{"formula": "Ba2ZnGa2", "sg": "Immm", "xc": "r²SCAN", "log moment slope with log volume": -0.06, "hydrostatic bulk modulus [GPa]": 31.4}
{"formula": "Hf2CrSi2", "sg": "P4/mbm", "xc": "r²SCAN", "log moment slope with log volume": 1.63, "hydrostatic bulk modulus [GPa]": 146}
{"formula": "tetragonal intermetallic MnPd2Pt5", "sg": "I4/mmm, #139", "xc": "r²SCAN", "log moment slope with log volume": 0.61, "hydrostatic bulk modulus [GPa]": 224}
{"formula": "MgTiPt2", "sg": "P4/mmm", "xc": "r²SCAN", "log moment slope with log volume": -0.01, "hydrostatic bulk modulus [GPa]": 161}